Calculated properties

formula	space group	case	method	remark	result
B2 AgMg	Pm-3m, cubic	-	PBE	-	density of electronic states g(E) within roughly 0.2 eV on either side of the Fermi level 0.283 states/eV per atom; average vF 12.69 10⁵ m/s
VHf2S6	C2/m, monoclinic	(010)-plane biaxial strain: +3.6%, cell clamped out of plane	PBE+D3(BJ)	-	density of electronic states g(E) within roughly 0.2 eV on either side of the Fermi level 0.467 states/eV per atom; spin polarization near the Fermi level 96.43 %; maximum local spin moment 1.032 μ_B; average of the two in-plane principal stresses (tension taken as positive) 3.083 GPa
Ni3Co3Fe2	P4mm, tetragonal	-	PBE	-	density of electronic states g(E) within roughly 0.2 eV on either side of the Fermi level 0.790 states/eV per atom; spin polarization near the Fermi level -60.13 %; maximum local spin moment 2.742 μ_B
AlAuMn2	Pmmm, orthorhombic	+1.5% biaxial strain parallel to (001)	PBEsol	-	density of electronic states g(E) within roughly 0.2 eV on either side of the Fermi level 0.801 states/eV per atom; average vF 3.082 10⁵ m/s; spin polarization near the Fermi level -46.40 %; maximum local spin moment 3.012 μ_B; strain energy Es 3.807 meV per atom; average of the two in-plane principal stresses (tension taken as positive) 2.926 GPa
ordered Sn0.375Si0.625	R3m, rhombohedral	(0001)-plane biaxial strain: +2%, cell clamped out of plane	PBE	doubtful	density of electronic states g(E) within roughly 0.2 eV on either side of the Fermi level 0.031 states/eV per atom
Ga2InP2Sb	Imm2, orthorhombic	-	PBE	-	density of electronic states g(E) within roughly 0.2 eV on either side of the Fermi level 0.020 states/eV per atom
Bi2AgSb2	P-3m1, trigonal	under an applied pressure of 2 GPa	PBE	-	density of electronic states g(E) within roughly 0.2 eV on either side of the Fermi level 0.478 states/eV per atom
Al3Cu2Co	P4/mmm, tetragonal	-	SCAN	-	density of electronic states g(E) within roughly 0.2 eV on either side of the Fermi level 0.166 states/eV per atom; spin polarization near the Fermi level 24.27 %; maximum local spin moment 0.855 μ_B
Pb3Sn	P-4m2, tetragonal	-	PBE	-	density of electronic states g(E) within roughly 0.2 eV on either side of the Fermi level 0.260 states/eV per atom
AlNi2As	Pmn21, orthorhombic	-	r²SCAN	-	density of electronic states g(E) within roughly 0.2 eV on either side of the Fermi level 0.294 states/eV per atom
NiPtRh6	P-6m2, hexagonal	keeping the Co6PtNi lattice	PBEsol	-	density of electronic states g(E) within roughly 0.2 eV on either side of the Fermi level 1.480 states/eV per atom
WTa2S6	Cm, monoclinic	+1% biaxial strain parallel to (001)	LDA	-	density of electronic states g(E) within roughly 0.2 eV on either side of the Fermi level 0.543 states/eV per atom
BaSrRu2O6	Amm2	-0.5% biaxial strain in the (010) plane	rSCAN	-	density of electronic states g(E) within roughly 0.2 eV on either side of the Fermi level 0.535 states/eV per atom
ordered PbTe0.5S0.5	Ima2, orthorhombic	keeping the In2TeS lattice	WC	doubtful	density of electronic states g(E) within roughly 0.2 eV on either side of the Fermi level 0.252 states/eV per atom
CoNiCu	I4mm	+1% biaxial strain in the (100) plane	PBEsol	-	density of electronic states g(E) within roughly 0.2 eV on either side of the Fermi level 0.894 states/eV per atom; average vF 3.164 10⁵ m/s; spin polarization near the Fermi level -64.76 %; maximum local spin moment 1.642 μ_B; strain energy Es 2.529 meV per atom; average of the two in-plane principal stresses (tension taken as positive) 3.856 GPa
rock-salt aluminum arsenide	Fm-3m, cubic	-	PBEsol	-	density of electronic states g(E) within roughly 0.2 eV on either side of the Fermi level 0.399 states/eV per atom; average vF 7.575 10⁵ m/s
MoSnSe4	-	ultrathin sheet	LDA	-	density of electronic states g(E) within roughly 0.2 eV on either side of the Fermi level 0.354 states/eV per atom
AlCuAg	P3m1, trigonal	under an applied pressure of 3 GPa	PBEsol	-	density of electronic states g(E) within roughly 0.2 eV on either side of the Fermi level 0.301 states/eV per atom; average vF 9.160 10⁵ m/s
CuInTe2 (copper indium telluride)	P4/mmm, tetragonal	-	r²SCAN	-	density of electronic states g(E) within roughly 0.2 eV on either side of the Fermi level 0.494 states/eV per atom; average vF 6.674 10⁵ m/s
Mo2WTaN4	P3m1, trigonal	-	PW91	-	density of electronic states g(E) within roughly 0.2 eV on either side of the Fermi level 0.705 states/eV per atom
Hf3Mo2N5	Immm	-	PBE	-	density of electronic states g(E) within roughly 0.2 eV on either side of the Fermi level 0.432 states/eV per atom
CrTi3N4	Pm-3m, cubic	-	vdW-DF-C09	-	density of electronic states g(E) within roughly 0.2 eV on either side of the Fermi level 0.387 states/eV per atom; spin polarization near the Fermi level -4.02 %; maximum local spin moment 2.094 μ_B
AlCuCoHf	Pmm2, orthorhombic	-	optB86b-vdW	-	density of electronic states g(E) within roughly 0.2 eV on either side of the Fermi level 0.695 states/eV per atom; average vF 3.669 10⁵ m/s
SnPbMg2Li4	R-3m, rhombohedral	+3% uniaxial deformation along [0001]	r²SCAN	-	density of electronic states g(E) within roughly 0.2 eV on either side of the Fermi level 0.210 states/eV per atom; strain energy Es 4.847 meV per atom; uniaxial stress (tension positive) 2.618 GPa